Calculations on strontium nickel niobate (Sr3NiNb2O9) (P-3c1, No. 165) with r2SCAN+U yield a net spin moment of 0.0 μ_B/atom.
Calculations on Mn3Fe9Sn8 (R-3m, No. 166) with DFT (r2SCAN) (remark: the magnetic order is undecided) yield a largest atomic magnetic moment of 3.52 μ_B, a magnetization of 1.11 T, an absolute DOS spin polarization at E_F of 21 % and an energy gain of the FM state over the most stable alternative spin configuration of 1 meV per magnetic atom.
Calculations on the (110) surface plane of L21 Co2MnGe with PET-MAD yield a non-dissociative N2 adsorption energy for structures optimised and evaluated with a machine-learning interatomic potential of -1.33 eV.
Calculations on the (010) surface plane of monoclinic Cu2SiS3 (slab: large) with the study of adsorption in HSE06+D4 (starting from r2SCAN's structures) (remark: at this coverage) yield a HSE06-D4 E_ad of H of 0.23 eV.
With DFT (r2SCAN), we obtain for Sc6HfSe8 (P4332, No. 212) a crystal density of 5.64 g/cc, an energy relative to competing phases of 57 meV atom⁻¹, an E_coh per atom of 5.18 eV atom⁻¹ and a N(E_F) of 0.24 per eV per atom.
With r2SCAN+rVV10, we obtain for stannous telluride (SnTe) (I4/m, No. 87) a net spin moment of 0.0 μ_B/atom.
Calculations on the (0001) surface plane of Ti2SiSe2 (P-3m1, No. 164) with DFT (r2SCAN) yield an E_surf of 0.1 J m-2.
With hybrid DFT (HSE06), we obtain for orthorhombic calcium metaplumbate a calculated direct band gap of 1.76 eV, a calculated E_g^SOC of 1.75 eV, a crystal density of 7.24 g/cc and an energy relative to competing phases of 26 meV atom⁻¹.
With a fit to the RPA's screening (on r2SCAN's bands), we obtain for BiGa(BO3)2 (C2) an inverse screening length μ of 1.37 Å⁻¹.
With DFT (r2SCAN), we obtain for Mn4FeSb4 (C2/m, No. 12) an enthalpy of formation of -0.1 eV atom⁻¹.
With DFT-PBEsol, we obtain for Hf2Ta2C3As (P63/mmc) an enthalpy of formation of -0.8 eV atom⁻¹.
With DFT (r2SCAN), we obtain for ZnAl2SnAs4 (I-4, No. 82) a modulus of elasticity in shear of 40 GPa and a tensile modulus of 101 GPa.
Calculations on Ba3Ca4H12BrCl (I4mm, No. 107) with DFT (r2SCAN) yield an enthalpy of formation of -0.9 eV atom⁻¹.
With DFT-PBEsol, we obtain for Ir8Pd3Hg3CdGa3Al6 (Pmm2, No. 25) an area-weighted mean surface energy from the Wulff construction of 0.87 J m-2, a fractional area of the dominant set of symmetry-equivalent faces on the Wulff polyhedron of 63 %, a Wulff shape flatness of 3.35, an elongation of the equilibrium morphology of 1.01, a degree of sphericity of the equilibrium crystal habit of 0.70 and a formation energy E_f of 5 nm NPs of -0.504 eV atom⁻¹.
With DFT (r2SCAN), we obtain for the (101) surface plane of MgNiN (P42/mmc, No. 131) an E_surf of 1.3 J m-2.
With DFT (r2SCAN), we obtain for NpHfC2 (R-3m, No. 166) an area-weighted mean surface energy from the Wulff construction of 1.51 J m-2, a fractional area of the dominant set of symmetry-equivalent faces on the Wulff polyhedron of 100 %, a Wulff shape flatness of 1, an elongation of the equilibrium morphology of 1.04, a degree of sphericity of the equilibrium crystal habit of 0.81 and a formation energy E_f of 5 nm NPs of -0.443 eV atom⁻¹.